Computed values

Formula  Case  Method  Remark  Result
an isolated pair of neutral Ti and Ag atoms  lowest electronic state found, classical scattering by the repulsive part of the potential, by centre-of-mass energy  scalar-relativistic Hartree-Fock  not checked against measurements  momentum-transfer cross section at 100 eV 4.12 Å²; momentum-transfer cross section at 300 eV 2.51 Å²; momentum-transfer cross section at 1000 eV 1.38 Å²; momentum-transfer cross section at 3000 eV 0.711 Å²
an isolated pair of neutral N and Sc atoms  lowest electronic state found, classical scattering by the repulsive part of the potential, by centre-of-mass energy  scalar-relativistic PBE0  not checked against measurements  momentum-transfer cross section at 100 eV 1.96 Å²
isolated neutral F–Ba atom pair  CM-frame energies, classical scattering off the repulsive wall of the lowest electronic state found  scalar-relativistic ωB97M-V  not checked against measurements  momentum-transfer cross section at 100 eV 3.22 Å²; momentum-transfer cross section at 300 eV 2.02 Å²; momentum-transfer cross section at 1000 eV 1.00 Å²; momentum-transfer cross section at 3000 eV 0.465 Å²
isolated neutral Zr–In atom pair  CM-frame energies, classical scattering off the repulsive wall of the lowest electronic state found  scalar-relativistic r2SCAN  not checked against measurements  momentum-transfer cross section at 100 eV 5.25 Å²; momentum-transfer cross section at 300 eV 3.26 Å²; momentum-transfer cross section at 1000 eV 1.83 Å²; momentum-transfer cross section at 3000 eV 0.982 Å²